Simulation summary

At the PBEsol+SOC level, Fe substituting for Sn (site 1 of 2) in SnS2 (R-3m) (1 in 12) shows a M<sub>tot</sub> per cell of 2 μB, a highest spin moment of any atom of 1.915 μB and a maximum magnitude of the site-projected orbital moment of 0.190 μB.
At the PBEsol level, a manganese substitutional on titanium (3-fold site) in 413 MAX phase Ti<sub>4</sub>AlN<sub>3</sub> (Mn doping level: 12.5%) (remark: doubtful: the moment doesn't fit the electron count, so bands are partly filled on this k-mesh) shows a M<sub>tot</sub> per cell of 0.745 μB and a highest spin moment of any atom of 0.725 μB.